DFT results

hexagonal C(0001)/cubic HfB12(111) interface by r²SCAN+rVV10 -> contact potential -1.02 eV